Calculated properties

formula & symmetry & functional & bulk modulus B_0 [GPa] \\
\hline
ZnSc2Zr & P4/mmm & PET-MAD-S 1.6 (machine-learned potential) & 65 \\